Crystal; Symmetry; Functional; Result
MgRh2Pt8; C2/m; r2SCAN; "electrons per atom (filled shells, Rh 4d) 8.2; band centre from the Fermi level (filled shells, Rh 4d) -2.68 eV; electrons per atom (filled shells, Pt 5d) 9.0; band centre from the Fermi level (filled shells, Pt 5d) -3.50 eV"
K2NaRhF6; Fm-3m, no. 225; HSE06; theoretical band gap 4.54 eV
Mg6IrAu5; Cmmm, no. 65; r2SCAN; states at Fermi level with spin-orbit coupling 0.32 per eV per atom
BaB2S3O13; Pnma, no. 62; r2SCAN shifted to the HSE06 gap; "refractive index at 589 nm (along a) 1.61; refractive index at 589 nm (along b) 1.61; refractive index at 589 nm (along c) 1.60"
MoNi2Rh; Pnma, no. 62; r2SCAN; volume 12.4 Å³/atom
La2YPt2; P4/mbm, no. 127; r2SCAN; "mean Bader basin volume (La) 22.9 Å³; mean Bader basin volume (Y) 23.0 Å³; mean Bader basin volume (Pt) 31.0 Å³"
Gd2(CO3)3; I213; r2SCAN; formation energy -2.40 eV/atom
MgHf2In5; Pbam, no. 55; r2SCAN; "interband ε2 (0.5 eV) 94; interband ε2 (0.75 eV) 44; interband ε2 (1 eV) 25; interband ε2 (1.25 eV) 17; interband ε2 (1.5 eV) 18; interband ε2 (2 eV) 25"
PrMn2Si2; I4/mmm; r2SCAN; "interband ε2 (0.5 eV) 19; interband ε2 (0.75 eV) 24; interband ε2 (1 eV) 19; interband ε2 (1.25 eV) 20; interband ε2 (1.5 eV) 18; interband ε2 (2 eV) 17"
Mg5Al9; R-3m, no. 166; r2SCAN; resistivity times mean free path along worst axis 13.0 ×10⁻¹⁶ Ω m²
La4N2S3; C2/c, no. 15; r2SCAN; formation energy -2.21 eV/atom
Pd5SnBi; P4/mmm; r2SCAN; "permittivity at 633 nm (ε1) -13; permittivity at 633 nm (ε2) 22"
Mn2Ni3IrGa2; P-4m2; r2SCAN; bulk modulus 178 GPa
TlYFeCl6; C2, no. 5; r2SCAN+U+rVV10; magnetisation 0.18 T
Na3Y2UTe6; C2/m, no. 12; r2SCAN+rVV10; largest spin moment within a sphere 2.80 μB
ErNiAl2; Cmcm; r2SCAN; "field gradient Vzz (Ni) 2.90 ×10²¹ V/m²; field gradient's asymmetry (Ni) 0.17; quadrupole coupling size (Ni) 11.4 MHz; highest NQR line (Ni) 5.72 MHz; field gradient Vzz (Al) 2.13 ×10²¹ V/m²; field gradient's asymmetry (Al) 0.16"
CaGeSeO6; P-31c, no. 163; HSE06; theoretical band gap 5.00 eV
BaLaMnS4; Cmcm; r2SCAN; "nearest neighbours (Mn–S) 2.34 Å; nearest neighbours (La–S) 2.87 Å; nearest neighbours (Ba–S) 3.00 Å"
C14H20CaO2; Fdd2, no. 43; r2SCAN+rVV10; "energy above hull 217 meV/atom; cohesive energy 4.61 eV/atom; density 1.32 g/cm³"
Mg3In2Sn3; C2; r2SCAN; "interband ε2 (3 eV) 9.2; interband ε2 (5 eV) 1.9"
Pt3Ag2; I4/mmm; r2SCAN; "unscreened plasma energy of free electrons 5.97 eV; least unscreened plasma energy over polarisations 3.99 eV; lowest plasmon 23.40 eV; plasmonic quality −ε1/ε2 at 633 nm 0.75; sunlight absorbed by an opaque piece 28 %; daylight through a 10 nm film 23 %"
Y5Co2O12; P1, no. 1; r2SCAN+U; "mean Bader charge (Y) 2.24 e; mean Bader charge (Co) 1.73 e; mean Bader charge (O) -1.22 e"
Ag2IrCl2F4; P-1; r2SCAN; "hole mass (at 16° from the normal to the ac plane) 0.98 m_e; hole mass (at 22° from c) 1.3 m_e; hole mass (at 23° from a) 2.3 m_e"
SmCoGe2; Cmcm, no. 63; r2SCAN; formation energy -0.64 eV/atom